First-principles data

According to DFT (PBEsol), the band of the bend of OH bonded to Si (the lower in wavenumber of 2 such; 4 modes per cell) at the reacting site before the step O-H* + SiMe3Cl → O-SiMe3* + HCl on amorphous SiO₂ with 4.1 OH/nm² (computational cell 1.5 nm² in area) (remark: such values missed their lab check in r2SCAN+rVV10; one small patch, and a learned potential made the glass) has a harmonic vibrational frequency (intensity-weighted average) of 854 cm⁻¹. According to r2SCAN+rVV10, the band of the bend of OH bonded to Ga and In (the highest in wavenumber of 4 such; one mode per cell) at the reacting site before the step O-H* + O-WF5* → (O)2WF4* + HF (earlier: WF6 binds at O-H and loses F as HF) on amorphous InGaZnO₄ with 6.9 OH/nm² (computational cell 1.2 nm² in area) (remark: such values missed their lab check in r2SCAN+rVV10; one small patch, and a learned potential made the glass) has a wave number (harmonic) of 1114 cm⁻¹ and a harmonic frequency of the deuterated isotopologue (D replacing H) of 816 cm⁻¹. At the r2SCAN+rVV10 level, the band of the rock of CH3 bonded to C (mixed with the rock of CH3 bonded to N; the highest in wavenumber of 3 such; 2 modes per cell) at the reacting site after the step O-H* + Hf(NEtMe)4 → O-Hf(NEtMe)3* + HNEtMe on (2×1)-reconstructed Si(100) surface with each dimer capped by one OH and one H and all OH on the same side of the row (computational cell 1.2 nm² in area) (remark: the product may have lower forms) shows a harmonic vibrational frequency (intensity-weighted average) of 1101 cm⁻¹. At the rev-vdW-DF2 level, the band of the less bonded N-H stretch of hydrogen-bonded NH2 bonded to Hf and Si (one mode per cell) at the reacting site before the step N-HfCl3* + NH3 → N-HfCl2(NH2)* + HCl (earlier: HfCl4 binds at N-H and loses Cl as HCl) on (0001) face of beta-Si₃N₄ carrying 6.0 NH₂ sites and 6.0 NH sites per nm² (computational cell 1.5 nm² in area) (remark: such values missed their lab check in r2SCAN+rVV10) shows a wave number (harmonic) of 3364 cm⁻¹. At the DFT (PBEsol) level, the band of the O-H stretch of OH bonded to Hf (one mode per cell) at the reacting site before the step O-H* + MoO2Cl2 → O-MoO2Cl* + HCl on amorphous HfO₂ with 6.7 OH/nm² (computational cell 1.2 nm² in area) (remark: such values missed their lab check in r2SCAN+rVV10; one small patch, and a learned potential made the glass) shows a wave number (harmonic) of 3747 cm⁻¹. According to r2SCAN+rVV10, the band of the Si-Cl stretch of Cl bonded to Si (mixed with the Mo-Si stretch of Si bonded to three Cl and Mo; one mode per cell) at the reacting site after the step SiCl4 → SiCl3* + Cl* on bare molybdenum (110) substrate (computational cell 1.1 nm² in area) (remark: such values missed their lab check in r2SCAN+rVV10; the product may have lower forms) has a wave number (harmonic) of 544 cm⁻¹. According to PBEsol at r2SCAN's lattice, Ga on Si's site next to Mg on Si's site in 4H-SiC (space group P63mc) (4H polytype, charge 0, Cs symmetry, local vibrational mode: the highest of 3, mostly of atoms other than the defect's Mg, in a phonon gap) (remark: its lab check passed, but had no case like this) has a wave number within the harmonic approximation of 654 cm⁻¹. According to r2SCAN meta-GGA, the (Nᵢ–Nᵢ) defect complex in alpha-GaN (charge +1, C1 symmetry, local vibrational mode: the 5th highest of 7, in a phonon gap) (remark: its lab check passed, but had no case like this) has a wave number within the harmonic approximation of 504 cm⁻¹, a harmonic LVM frequency (defect nitrogen pair as ¹⁵N¹⁵N instead of ¹⁴N¹⁴N) of 502 cm⁻¹ and a harmonic wavenumber ν̃ with one nitrogen-14 atom 1.40 Å from the defect's nitrogen replaced by nitrogen-15 of 494 cm⁻¹. According to r2SCAN+rVV10, the band of the antisymmetric Si-C stretch of CH3 bonded to Si (mixed with the rock of CH3 bonded to Si; N-Si stretch of Si bonded to three C and N; the higher in wavenumber of 2 such; one mode per cell) at the reacting site after the step SiMe3Cl → SiMe3* + Cl* on adsorbate-free TiN(100) (computational cell 1.2 nm² in area) (remark: such values missed their lab check in r2SCAN+rVV10; the product may have lower forms) has a wave number (harmonic) of 738 cm⁻¹.